DFT results

Crystal	Space group	Functional	Result
orthorhombic Hf$_{2}$O$_{16}$Pa$_{3}$Y$_{3}$	C222	r2SCAN	ρ$_{calc}$ 8.65 g/cc; formation energy ΔE$_{cp}$ relative to the most competing phases 42 meV/atom; cohesive energy 7.65 eV per atom
monoclinic AlGaH$_{3}$NSe$_{3}$	P2$_{1}$	rev-vdW-DF2	ρ$_{calc}$ 3.65 g/cc; formation energy ΔE$_{cp}$ relative to the most competing phases -34 meV/atom